DFT results

Formula, Symmetry, Theory, Density ρ [g/cc], E_compound − E_competing phases [meV/atom], Cohesive energy [eV/atom]
AlCLi, "P6₃mc, No. 186", DFT (r2SCAN), 2.59, 170, 4.32